First-principles data

Task: estimate the HSE06 on r2SCAN+rVV10 geometries result for wurtzite AlN with Ca on 4.17% of the cation sites and Si on 4.17% of the cation sites (stress-free, one quasi-random Al44Ca2Si2N48 cell, uniform polarization reversal through the layered hexagonal structure).
Answer: calculated bandgap (at the transition state) 4.28 eV

Q: What does RPBE on r2SCAN geometries give for zirconium interstitial in amorphous Ta$_{36}$Si$_{14}$N$_{50}$ (starting positions at the largest voids, after relaxation, mean over sites) (remark: not checked against measurements; a learned potential made the glass; the glass settled further at some sites)?
A: The solution energy with bulk zirconium as the reference state is -1.56 eV.